Simulation summary

Crystal; Case; Theory; Remark; Result
complex formation in water (CO₃²⁻ + [Ga(H₂O)₆]³⁺ ⇌ [Ga(HCO₃)(OH)(H₂O)₄]⁺ + H₂O); ligand, in any protonation state: carbonate; PBE0-D3(BJ)/SMD//B3LYP-D4 with 12 explicit outer waters; "the same calculation in ωB97M-V/SMD missed its lab check; the method's mean absolute error on like measurements is 2.2 log units"; log K for binding at 25 °C 11.2
[Cr(H₂O)₆]³⁺(aq) + NH₃(aq) ⇌ [Cr(NH₃)(H₂O)₅]³⁺(aq) + H₂O; -; ωB97M-V/SMD//B3LYP-D4 with 12 explicit outer waters; "this method missed its lab check; the method's mean absolute error on like measurements is 1.8 log units"; "log K for binding at 25 °C 6.4; standard Gibbs free energy of reaction at 25 °C -36.5 kJ/mol"
formation of [Bi(C₃H₄N₂)(OH)(H₂O)₅]²⁺ and 2 H₂O from [Bi(H₂O)₈]³⁺ and C₃H₃N₂⁻ in aqueous solution; ligand, in any protonation state: imidazole; DLPNO-CCSD(T)/CBS//B3LYP-D4 plus ωB97M-V/SMD solvation with no outer waters; "the same calculation in ωB97M-V/SMD missed its lab check; the method's mean absolute error on like measurements is 9.5 log units"; log K for binding at 25 °C 24.4
the aqueous equilibrium [MoCl5(H2O)] + Cl⁻ ⇌ [MoCl6]⁻ + H2O; -; ωB97M-V/C-PCM//B3LYP-D4 with no outer waters; the same calculation in ωB97M-V/SMD missed its lab check; log K for binding at 25 °C 7.7
complex formation in water (C₂O₄²⁻ + [Y(H₂O)₈]³⁺ ⇌ [Y(C₂O₄)(H₂O)₇]⁺ + H₂O); ligand, in any protonation state: oxalate; r²SCAN-D4/SMD//B3LYP-D4 with 12 explicit outer waters; "the same calculation in ωB97M-V/SMD missed its lab check; the method's mean absolute error on like measurements is 1.9 log units"; log K for binding at 25 °C 8.3
[Pb(NH₃)₃(H₂O)₂]^2+ + NH₃ <=> [Pb(NH₃)₄(H₂O)]^2+ + H₂O (aqueous); -; LC-ωPBE-D3(BJ)/SMD//B3LYP-D4 with no outer waters; "the same calculation in ωB97M-V/SMD missed its lab check; the method's mean absolute error on like measurements is 8.8 log units"; log K for binding at 25 °C 0.9
formation of [Fe(C₃H₇NO₂)(OH)(H₂O)₄]²⁺ from [Fe(H₂O)₆]³⁺ and C₃H₆NO₂⁻ in aqueous solution with release of H₂O; ligand, in any protonation state: β-alaninate; PBE0-D3(BJ)/SMD//B3LYP-D4 with no outer waters; "the same calculation in ωB97M-V/SMD missed its lab check; the method's mean absolute error on like measurements is 8.8 log units"; log K for binding at 25 °C 26.6
reaction [Bi(H₂O)₈]³⁺ + C₂H₈N₂ ⇌ [Bi(C₂H₈N₂)(H₂O)₅]³⁺ + 3 H₂O in aqueous solution; ligand, in any protonation state: ethylenediamine; r²SCAN-D4/SMD//B3LYP-D4 with no outer waters; "the same calculation in ωB97M-V/SMD missed its lab check; the method's mean absolute error on like measurements is 8.8 log units"; log K for binding at 25 °C 13.1
reaction [Ce(C₂H₄NO₂)(H₂O)₇]²⁺ + C₂H₄NO₂⁻ ⇌ [Ce(C₂H₄NO₂)₂(H₂O)₅]⁺ + 2 H₂O in aqueous solution; ligand, in any protonation state: glycinate; PBE0-D3(BJ)/SMD//B3LYP-D4 with no outer waters; "the same calculation in ωB97M-V/SMD missed its lab check; the method's mean absolute error on like measurements is 8.8 log units"; log K for binding at 25 °C 9.4
the aqueous equilibrium [Ru(H2O)6]³⁺ + N2H4 ⇌ [Ru(N2H4)(H2O)5]³⁺ + H2O; ligand, in any protonation state: hydrazine; ωB97M-V/SMD//B3LYP-D4 with no outer waters; "this method missed its lab check; the method's mean absolute error on like measurements is 8.1 log units"; "log K for binding at 25 °C 13.0; standard Gibbs free energy of reaction at 25 °C -74.0 kJ/mol"
formation of [Fe(C₄H₅NO₂)(OH)(H₂O)₄]²⁺ from [Fe(H₂O)₆]³⁺ and C₄H₄NO₂⁻ in aqueous solution with release of H₂O; ligand, in any protonation state: succinimidate; PBE0-D3(BJ)/SMD//B3LYP-D4 with 12 explicit outer waters; "the same calculation in ωB97M-V/SMD missed its lab check; the method's mean absolute error on like measurements is 2.2 log units; a structure keeps a stray imaginary mode"; log K for binding at 25 °C 6.4
complex formation in water (C₅H₇NO₄²⁻ + [Al(H₂O)₆]³⁺ ⇌ [Al(C₅H₈NO₄)(OH)(H₂O)₄]⁺ + H₂O); ligand, in any protonation state: L-glutamate; ωB97M-V/C-PCM//B3LYP-D4 with no outer waters; the same calculation in ωB97M-V/SMD missed its lab check; log K for binding at 25 °C 42.8